CaZn2 (Imma) by BEEF-vdW => compression modulus 39 GPa
CuSe3Br (Pmna) by SCAN => compression modulus 22 GPa
alpha-quartz-type GaAsO4 (P3121) by r2SCAN0, Reuss's bound, as under hydrostatic pressure => compression modulus 35 GPa
YbAgGe (P6̄2m, hexagonal) by rev-vdW-DF2 => compression modulus 74 GPa